compound  system  method  carbon-13 contact hyperfine coupling [MHz]  dipolar ¹³C hyperfine coupling constant T (A∥ = a_iso + 2T) [MHz]  spin density integrated over the atom's Voronoi cell [electrons]
diamond (carbon)  complex of O at a substitutional site and Be at a substitutional site, charge +1, spin 1/2, about Cs symmetry, nucleus: C with 4 C at 1.53 to 1.56 Å, 2.42 Å from the atom with the most spin, mean of 2 alike  PBEsol on HSE06 geometries  10.7  4.25  0.030
beta-silicon carbide  antisite Si on the C sublattice, 3C polytype, charge +1, spin 1/2, about Cs symmetry, nucleus: C with 4 Si at 1.85 to 1.90 Å, 3.18 Å from the atom with the most spin  PBEsol on HSE06 geometries  5.75  5.68  0.052